Task: estimate the r2SCAN result for Cr₃P (space group Pm3̄n).
Answer: reflectance (450 nm) 66 %, reflectance (550 nm) 63 %, reflectance (633 nm) 60 % and reflectance (650 nm) 59 %

Task: estimate the r2SCAN result for ordered SrMg₀.₈Zn₀.₂ (space group P4/mmm).
Answer: reflectance (450 nm) 58 %, reflectance (550 nm) 60 %, reflectance (633 nm) 56 % and reflectance (650 nm) 55 %

Q: What does r2SCAN give for Sc2NiAg (space group P4/mmm)?
A: The reflectance (450 nm) is 37 %, the reflectance (550 nm) is 40 %, the reflectance (633 nm) is 37 % and the reflectance (650 nm) is 38 %.

Q: What does r2SCAN give for TbIr2Si2 (space group P4/nmm)?
A: The reflectance (450 nm) is 45 %, the reflectance (550 nm) is 48 %, the reflectance (633 nm) is 54 % and the reflectance (650 nm) is 54 %.